WMo [#65] was studied in PBE, where its volume equals 16 Å³ per atom.
The (010) surface of Sc2TiSiO7 [Cm] (13.1 Å film) was studied in PBEsol (remark: doubtful: it includes the strain energy of another functional's geometry), where its surface energy equals 1.3 J/m².
Rb₂SnBr₂Cl₄ [#139] was studied in HSE06@PBE, where its computed band gap equals 3.1 eV.
Within PET-OMAD-S (machine-learned potential), the (110) face of BaMg₂N₂ [#10] (film thickness 10.7 Å) is found to have a surface energy of -0.2 J/m².
The (100) face of LaNi₂Ge₂ [#139] (film thickness 6.2 Å) was studied in r²SCAN, where its work function equals 3.8 eV.
La₆Ag₂SiGeS₁₄ [#143] was studied in PBEsol, where its formation energy equals -1.6 eV per atom.
Within r²SCAN, a two-dimensional crystal of NbS₂Cl₂ [#12] (2-layer slab) is found to have an electron affinity of 4.0 eV.
Within PBEsol, a neutral N interstitial in β-tin Si [I41/amd] (32-atom cell, from the pure elements) is found to have a formation energy of 0.2 eV.